Computed values

With r²SCAN+rVV10, we obtain for an unsupported (-111) nanosheet comprising 5 cationic layers of m-Hf0.5Zr0.5O2 (P21/c) (alternating Hf/Zr atomic layers, clean surfaces) (remark: not checked against measurements) an effective coordination number (ECoN) of cation layer 1, counted from the surface (average of the two surfaces) of 5.8, an effective coordination number (ECoN) of cation layer 2, counted from the surface (average of the two surfaces) of 6.8 and an effective coordination number (ECoN) of cation layer 3, counted from the surface (average of the two surfaces) of 6.7.